Computed values

the reaction (CH3)3CN* → CH3C(CH2)(CH3)N* + H* on Mo(110) by harmonic transition-state theory on r2SCAN+rVV10//rev-vdW-DF2 (remark: the same calculation in rev-vdW-DF2 missed its lab check on barriers) => log10 k<sub>fwd</sub> (s⁻¹) at 200 °C 4.6, log10 k<sub>fwd</sub> (s⁻¹) at 300 °C 6.0, log10 k<sub>fwd</sub> (s⁻¹) at 400 °C 7.0, log10 of the site-normalized backward rate constant in s⁻¹ at unit coverages, 300 °C 2.8
surface reaction CHCHCCHCHO* + O* ⟶ CCHCCHCHO* + OH* on the Ru(0001) slab by harmonic transition-state theory on optB88-vdW//rev-vdW-DF2 (remark: the same calculation in rev-vdW-DF2 missed its lab check on barriers) => common logarithm of the rate constant of the forward reaction in s⁻¹ per site, at 200 °C and unit coverages -1.4, common logarithm of the rate constant of the forward reaction in s⁻¹ per site, at 300 °C and unit coverages 1.2, common logarithm of the rate constant of the forward reaction in s⁻¹ per site, at 400 °C and unit coverages 3.0, log10 of the site-normalized backward rate constant in s⁻¹ at unit coverages, 300 °C 4.9